Simulation summary

Within r2SCAN, Vac_{Zr}[0] in ZrCrB [P4/nmm] (24-site supercell, all Δμ = 0 relative to the elemental phases) is found to have an energy of formation of 4.71 eV.